First-principles data

With PET-OMat-S (machine-learned potential), we obtain for Ti4MoN3 (space group P63/mmc) (remark: without LO-TO splitting) a highest phonon wavenumber at q = 0 (without LO–TO splitting) of 565 1/cm.